rev-vdW-DF2 predicts that the band of the rock of CH3 bonded to Si (mixed with the wag of SiH2 bonded to C and Ge; 2 modes per cell) at the reacting site after the step SiH3CH3(g) → SiH2CH3* + H* (at the two atoms of one dimer (bare Si and bare Ge)) on bare Si(001) slab with the (2×1) reconstruction (2.4 nm² cell) (remark: not checked against measurements; the product may have lower forms) has an infrared intensity I_⊥ (per cell, field perpendicular to the surface plane) of 99 km/mol.
r2SCAN+rVV10 predicts that the band of the Si-N stretch of NH2 bonded to Si (mixed with the motion of the slab's own bonds; 7 modes per cell) on low-cristobalite SiO2(101) (NH2 coverage: 4.9 nm⁻²) (1.6 nm² cell) (remark: not checked against measurements; one of several forms of this termination) has an infrared intensity I_⊥ (per cell, field perpendicular to the surface plane) of 1.9 km/mol.